Calculated properties

crystal	system	theory	remark	result
the gas-phase dissociative ionization e⁻ + InCl(AsH3) → In(AsH3) + Cl⁺ + 2 e⁻	-	PBE0-D3(BJ)//ωB97X-D3(BJ)	not checked against measurements	0 K thermochemical threshold energy 17.41 eV
amorphous InGaZnO4 (cooled at 3 K/ps)	Zn atom (neighbours O at 1.90, 1.95, 2.03 and 2.05 Å; nearest metal In at 2.97 Å; 2.39 Å from the defect) at interstitial H (charge +1; as a hydroxyl; nearest metals Zn at 2.4 Å, Zn at 2.4 Å, In at 2.5 Å, Ga at 2.6 Å and Ga at 2.9 Å)	HSE06 on r2SCAN geometries	such values missed their lab check; a learned potential made the glass; includes a lasting rearrangement of the glass	⁶⁷Zn quadrupolar coupling constant C_Q -21.0 MHz; electric field gradient asymmetry parameter 0.34
S-decorated O vacancy near the interface of amorphous SiO2 on amorphous InGaZnO4 (interface model 2)	2.3 Å into the amorphous InGaZnO4 from interface 1	DFT (r2SCAN)	one site in one model; the defect moves or rebonds away from this site; an unsure charge correction; a lower structure may be missing; includes a wider rearrangement of the stack; not checked against measurements	sulfur binding energy (positive when bound, relative to the free atom) for a charge-conserving reaction at q = +2 1.42 eV; S binding energy with EF at the valence band edge of a-InGaZnO4 (free-atom reference, positive = bound) 1.42 eV
a-Si3N4 surface bearing 4.3 NH2 groups and 4.3 NH groups per nm²	RuO4 adsorbed on a full inhibitor layer of butanoic acid (bound by nPrCOOH + NH2* → C4H7O2* + NH3; 4.3 per nm²), 1.16 nm² cell	r2SCAN+rVV10	not checked against measurements; one patch of a glass that a learned potential made; the slab has a lower form	molecular ΔE_ads (negative for binding) -0.59 eV